- diamond cubic Si (Fd-3m), vacancy of Si next to interstitial H, charge 0, spin 1/2, about Cs symmetry, nucleus: Si with 4 Si at 2.35 to 2.36 Å, 3.81 Å from the atom with the most spin, mean of 2 alike: hybrid DFT (HSE06) net spin within the atom's Voronoi cell 0.037 electrons, s-orbital spin population in the atom's PAW sphere 0.003 electrons, p-orbital spin population in the atom's PAW sphere 0.013 electrons, N_d↑ − N_d↓ in the atom's PAW sphere 0.001 electrons
- 4H-CSi (P63mc), F_C defect, 4H polytype, charge 0, spin 1/2, on the quasi-cubic site of C, about Cs symmetry, nucleus: Si with 4 C at 1.87 to 1.89 Å, 3.33 Å from the atom with the most spin: DD-PBE0 on HSE06 geometries net spin within the atom's Voronoi cell 0.019 electrons